Simulation summary

| Formula | Symmetry | System | Functional | Remark | Result |
|---|---|---|---|---|---|
| Cl–Si–Si–F dimers | - | - | GGA-PBE | - | strain and crowding energy 0.22 eV per dimer; ionisation energy 5.97 eV |
| orthorhombic Ca4AuSi3 | Amm2, no. 38 | - | r²SCAN | - | density 3.74 g/cm³; energy above competing phases 21 meV/atom; cohesive energy 3.87 eV/atom; states at Fermi level 0.46 per eV per atom |
| cubic KFe(CN)3 | Fm-3m, no. 225 | (311)-oriented surface, treated as non-magnetic | r2SCAN+rVV10 | may be polar | surface energy 1.1 J/m2 |
| (0001) surface of osmium strained by +1.8% and held at 280 °C under a pressure of 10000 Pa | - | - | VASP (RPBE) | - | lowest exchange energy with the second layer 0.00 eV; barrier of O + H 1.53 eV; barrier of OH + H 1.01 eV; log10 of the cleaning time in seconds 1.45 |
| orthorhombic InBF4 | Pnma, no. 62 | - | r2SCAN+rVV10 | - | energy of formation -2.7 eV/atom |
| HfN/HfO2 (2.2 nm)/SiO2 (0.7 nm) gate stack with 1 Al in the cap plane and 1 C plus 2 N in the oxygen plane | - | - | Our DFT code (PBE) | - | threshold voltage 0.0953 V; log10 of the gate leakage -4.74 A/cm²; effective work function 4.31 eV; work of separation 7.61 J/m² |
| anatase TiO2 | - | - | r2SCAN+rVV10 | - | net moment 0.0 μB/atom |
| orthorhombic Ba2ScGaO5 | Imma, no. 74 | - | DFT-LDA | - | net moment 0.0 μB/atom |